DFT results

interstitial hydrogen near the interface between amorphous SiO<sub>2</sub> and the underlying amorphous InGaZnO<sub>4</sub>, 1.9 Å from interface 2 in a-InGaZnO<sub>4</sub>, bonded to 1 O for q = +1 and to 1 Zn for q = -1 / HISS (remark: one site in one model; one charge is only metastable; the glass itself may hold the carrier; the same calculation in HSE06 missed its lab check) / thermodynamic transition level ε(+1/-1) relative to the valence band maximum of amorphous InGaZnO<sub>4</sub>: 3.93 eV
defect complex of an oxygen vacancy and an added sulfur atom near the a-Al<sub>2</sub>O<sub>3</sub>/a-InGaZnO<sub>4</sub> heterointerface, in the amorphous Al<sub>2</sub>O<sub>3</sub>, 1.2 Å away from interface 1 / HISS (remark: one site in one model; the same calculation in HSE06 missed its lab check) / thermodynamic transition level ε(+2/0) relative to the valence band maximum of amorphous InGaZnO<sub>4</sub>: 1.63 eV